First-principles data

Within r²SCAN+rVV10, F-43m CdSe(110) on Fm-3m CaSe(100) is found to have a work of separation of 0.574 J m-2, a closest atomic contact across the interface of 2.82 Å and a dipole-induced potential shift at the interface of 1.42 eV. Within r²SCAN+rVV10, I4/mmm Pa(110) covered by I4/mmm In(101) is found to have a work of separation of 2.48 J m-2, a closest atomic contact across the interface of 3.33 Å and a CPD of 0.235 eV.